DFT results

formula; symmetry; case; theory; remark; result
ordered Ga0.125Al0.875N; No. 8; iron interstitial, ordered phase of the alloy; DD-RSH-CAM; "a lower state may be missing; this method missed its lab check on levels"; emission FWHM at 300 K for hole capture in charge state +1 0.65 eV
A-type La2O3; -; selenium dopant on an oxygen site, substitutional site 1a, first coordination shell 6 × La and 6 × O, average site-to-neighbour distance 2.94 Å; HSE; not converged with the cell's size; emission FWHM at 300 K for hole capture in charge state -1 0.59 eV
GaInO4Zn; No. 160; gold dopant on an indium site; DD-RSH-CAM; -; PL FWHM (300 K, electron capture, initial charge +2) 0.79 eV
B-Nb2O5; -; boron interstitial; DD-RSH-CAM; "a lower state may be missing; this method missed its lab check on levels"; emission FWHM at 300 K for hole capture in charge state +2 0.72 eV
N5Ta3; No. 63; nickel dopant on a tantalum site, 8f position, CN = 6 (N), average neighbour distance 2.09 Å; DD-RSH-CAM; this method missed its lab check on levels; PL FWHM (300 K, electron capture, initial charge -2) 0.53 eV
3R-InSe; -; tin dopant on a selenium site, at the 3a Wyckoff position with 3 In nearest neighbours, average distance 2.65 Å; DD-RSH-CAM; -; emission FWHM at 300 K for hole capture in charge state -1 0.24 eV
ferroelectric LiO3Ta; No. 161; chlorine dopant on an oxygen site; DD-RSH-CAM; this method missed its lab check on levels; emission FWHM at 300 K for hole capture in charge state 0 0.75 eV
beta-N4Si3; -; indium dopant on a silicon site; DD-RSH-CAM; "a lower state may be missing; this method missed its lab check on levels"; PL FWHM (300 K, electron capture, initial charge 0) 0.71 eV
ordered Ge0.25Si0.75; No. 115; chromium dopant on a silicon site, chemically ordered alloy, 2g lattice site, coordination shell of 2 Si and 2 Ge with mean radius 2.38 Å; HSE; this method missed its lab check on levels; emission FWHM at 300 K for hole capture in charge state -1 0.22 eV
bromellite (BeO); -; cobalt dopant on a beryllium site; DD-RSH-CAM; this method missed its lab check on levels; PL FWHM (300 K, electron capture, initial charge +1) 0.88 eV
monoclinic O2Zr; -; chromium interstitial; HSE; "a lower state may be missing; this method missed its lab check on levels"; PL FWHM (300 K, electron capture, initial charge +3) 0.78 eV
Al3N4Y; No. 8; chromium dopant on an aluminum site, atomically ordered alloy, substitution at the 2a Wyckoff site, 4 neighbouring N atoms, average site–N distance 1.95 Å; DD-RSH-CAM; this method missed its lab check on levels; PL FWHM (300 K, electron capture, initial charge +1) 0.72 eV
O4SnZn2; No. 91; bismuth dopant on a zinc site, Wyckoff position 4c, coordinated by 4 O at an average distance of 1.99 Å; HSE; -; PL FWHM (300 K, electron capture, initial charge +2) 0.59 eV
Al7BN8; No. 8; hydrogen dopant on a nitrogen site, ordered alloy, Wyckoff position 2a, neighbors: 1 B + 3 Al, mean distance 1.83 Å; HSE; "a charge may not be stable; the carriers may be the host's own"; emission FWHM at 300 K for hole capture in charge state -1 0.64 eV
B-Ta2O5; C2/c; interstitial Cr; DD-RSH-CAM; "a lower state may be missing; a charge may not be stable; this method missed its lab check on levels"; PL FWHM (300 K, electron capture, initial charge +4) 0.83 eV
ordered In0.125Al0.875N; No. 8; titanium dopant on an indium site, ordered phase of the alloy; HSE; this method missed its lab check on levels; emission FWHM at 300 K for hole capture in charge state 0 0.67 eV
GeAsSe; Pnna; interstitial P; DD-RSH-CAM; "a lower state may be missing; a charge may not be stable; this method missed its lab check on levels"; PL FWHM (300 K, electron capture, initial charge 0) 0.28 eV
MgO; Fm-3m; Li on Mg's site; DD-RSH-CAM; "a lower state may be missing; this method missed its lab check on levels"; PL FWHM (300 K, electron capture, initial charge 0) 0.83 eV
YAG (Al5O12Y3); -; zinc dopant on an aluminum site, 24d Wyckoff site with 4 oxygen neighbors, average site–O distance 1.77 Å; DD-RSH-CAM; this method missed its lab check on levels; PL FWHM (300 K, electron capture, initial charge 0) 0.80 eV
baddeleyite-type HfO2; -; cobalt interstitial; HSE; "a lower state may be missing; this method missed its lab check on levels"; emission FWHM at 300 K for hole capture in charge state +1 0.72 eV
InP; -; tin dopant on a phosphorus site; DD-RSH-CAM; "a charge may not be stable; this method missed its lab check on levels"; PL FWHM (300 K, electron capture, initial charge 0) 0.27 eV
4H-CSi; -; calcium dopant on a carbon site, lattice site of multiplicity 2 and Wyckoff letter b, bonded to 4 Si, bond lengths averaging 1.88 Å; DD-RSH-CAM; a charge may not be stable; emission FWHM at 300 K for hole capture in charge state +1 0.40 eV
tetragonal F2Mg; -; molybdenum dopant on a magnesium site; HSE; -; PL FWHM (300 K, electron capture, initial charge +2) 0.87 eV
zinc-blende AlP; No. 216; yttrium dopant on an aluminum site; DD-RSH-CAM; "not converged with the cell's size; a charge may not be stable"; PL FWHM (300 K, electron capture, initial charge +1) 0.38 eV